rhombohedral KAgCl3 [R-3c, no. 167], biaxial ε_∥ = -1.6%, (0001) plane by hybrid DFT (HSE06) -> calculated band-gap energy 0.0 eV